Simulation summary

Cl substituted for Cu at the (211) twin boundary of θ-phase CuAl₂ (solute swapped for a Cu atom 4.0 Å from the plane of the boundary, one per 0.74 nm² of boundary area) was studied in r²SCAN (remark: not checked against measurements; may depend strongly on the coverage; the solute relaxes over 1 Å off that site), where its segregation energy from its most stable form, off the lattice sites beside an empty Cu site, in bulk CuAl2 (negative if bound) equals 0.42 eV.